DFT results

[HSE06] BiTeSe [C2/m]: calculated energy band gap = 0.66 eV
[PET-OMAD-S (machine-learned potential)] Ir4Sb4TeSe3 [R3]: elastic stiffness coefficient c44 = 85.22 GPa, Poisson's ratio (Voigt–Reuss–Hill average) = 0.259, longitudinal wave velocity of the polycrystalline aggregate = 4.653 km/s, S-wave velocity of the polycrystalline material = 2.655 km/s, Debye temperature (elastic) = 321.9 K
[HSE06] Au3AgZn2 [P4/mmm] (remark: doubtful: it relaxed to a cell whose proportions differ from the given one's by over 8%): lowest Γ-point phonon frequency excluding acoustic modes (imaginary reported as negative) = 54.75 cm-1
[MACE-MPA-0 (machine-learned potential)] CaAg2GaS4 [I-42m]: formation energy per atom = -0.75 eV per atom
[r2SCAN] V2AlC MAX phase [P63/mmc], -1.5% biaxial strain in the (10-10) plane, other dimensions held: average nearest-neighbor distance = 2.165 Å, shortest center-to-vertex distance in the V coordination polyhedron = 1.994 Å, maximum distance from V to its first-shell neighbors = 2.005 Å
[PBEsol] gallia [R-3]: lowest Γ-point phonon frequency excluding acoustic modes (imaginary reported as negative) = 133.2 cm-1, average ε∞ = 4.248, orientationally averaged refractive index in the long-wavelength limit = 2.061; vs experiment: Ga2O3 (C2/m): refractive index 1.84 (single crystal, at 980 nm, lower of two values); Ga2O3 (β, C2/m): electronic permittivity 3.57
[TASK] calcium acetylide-II: calculated energy band gap = 2.78 eV
[r2SCAN] MgTiAuCu [F-43m]: electronic density of states near the Fermi level (within about 0.2 eV) = 0.543 states/eV per atom, ⟨vF⟩ = 3.899 10⁵ m/s, direction-averaged ωp = 3.788 eV, bulk resistivity × MFP, directional mean = 14.91 10⁻¹⁶ Ω m²
[rVV10] H3SBr [R3m], [1-100] axis strained uniaxially by +1.5%: calculated minimum direct band gap = 4.157 eV
[BLYP] Sn2Ge7Si [Imm2]: electronic density of states near the Fermi level (within about 0.4 eV) = 0.097 states/eV per atom
[r2SCAN] NbWMo3 [Cmcm] (remark: doubtful): E_mix (ref. W2Mo3 and Nb2Mo3, both I4/mmm) = -17.59 meV/atom
[PBEsol] Ga4N2AsSb [Pmm2]: formation energy per atom = -0.03 eV per atom